First-principles data

Calculations on an O atom (neighbours Ga at 1.92 Å (which has 5 O), Zn at 2.07 Å (4 O), In at 2.14 Å (5 O), Zn at 2.22 Å (5 O)) in a-InGaZnO (In:Ga:Zn = 3:1:2) (defect-free, melt-quenched sample 6, broadened by 1 eV, energy scale aligned to the experimental peak of ZnO) with LAK with a full core hole on r²SCAN geometries (remark: such values missed their lab check; a learned potential made the glass) yield an onset of the O K-edge absorption (where the cross-section reaches 0.25 Mb) of 531.91 eV, a centroid of the O K-edge absorption (over 528 to 548 eV) of 538.15 eV, a peak energy of the O K-edge absorption (1st of 3 peaks) of 535.0 eV, a peak energy of the O K-edge absorption (2nd of 3 peaks) of 539.9 eV and a peak energy of the O K-edge absorption (3rd of 3 peaks) of 546.2 eV.
Calculations on vanadium on the La site in hexagonal La2O3 (charge 0, spin 1, about C3v symmetry, nucleus: O with 1 V at 1.91 Å and 3 La at 2.51 to 2.57 Å, 1.91 Å from the atom with the most spin, mean of 3 alike) with r²SCAN on HSE06 geometries (remark: in a test radical the isotropic part was over 25% off the all-electron value) yield an isotropic ¹⁷O hyperfine coupling a of 1.30 MHz and an axial ¹⁷O hyperfine coupling b (A∥ = a + 2b) of -3.52 MHz.